Computed values

CeOs₃ in Pm3̄m by GGA-PBE -> net magnetization 0.00 Bohr magnetons per atom
CdIInO₆ in P321 by HSE06+D3 -> mean atomic volume 12.6 Å³ per atom
CsNdTe₄ in P4/nbm, face: (0 0 1) by r2SCAN+rVV10, with faces that a learned potential relaxed and DFT didn't -> 5 nm particle formation energy from slabs optimized with a machine learning potential rather than DFT -1.036 eV per atom
GaAs doped to 10^19.3 cm⁻³ with zinc and grown at 875 °C with the anion chemical potential a fraction 1 of the way from the anion-poor to the anion-rich limit by our DFT code (r2SCAN) (remark: in holes, at the solubility limit) -> doping limit in cm⁻³ (log10) 20.31
Ca₃IrO in Pm3̄m by r²SCAN -> formation energy per atom -1.34 eV per atom
Si: silicon with 2 Pt and 2 H added, structure b1dea2 by our DFT code (PBEsol) -> net change in energy since the start 0.10 eV
Ti(NHMe)4, 150 °C by our DFT code (PBE-D3) -> reaction energy on oxide -0.94 eV, base-10 logarithm of the selectivity for oxide 4.92, log₁₀ θ (slower surface) -0.64
AlN: AlN with 2 O added and 3 N removed, in charge state +2, structure f0d796 by r²SCAN -> net change in energy since the start -1.33 eV
(1 0 0) Rh₃Te₆Ti surface in C2/m by RPBE -> CO adsorption energy using the revised PBE functional of Hammer, Hansen and Nørskov -0.81 eV
HgWO4 in C2/c by HSE -> computed band gap 3.74 eV
Cu4HfTe4 in P-43m by r2SCAN+rVV10 -> mean atomic volume 24.4 Å³ per atom
BaPb₂S₁₂Tm₆ in P6̄ by r²SCAN -> surface energy weighted by Wulff facet area fractions 0.58 J/m^2, area fraction of the dominant facet family in the Wulff shape 41 %, degree of flatness of the equilibrium particle shape 1, elongation of the Wulff shape 1.38, degree of sphericity of the equilibrium crystal habit 0.93, energy of formation of a 5 nm nanocrystal -1.960 eV per atom
Th2O2Te in I4/mmm, (103) surface by r²SCAN -> surface energy 0.64 J/m^2
InNi₄Pr in F4̄3m by r²SCAN -> formation energy per atom -0.27 eV per atom
AlCs₂KO₃ in C2/m by r²SCAN -> formation energy per atom -2.10 eV per atom
10^15 cm⁻³ Be-doped CuGaSe₂ from growth at 370 °C, Cu share 0.9 and anion share 1 by VASP (PBEsol) -> acceptor level E_A 0.0408 eV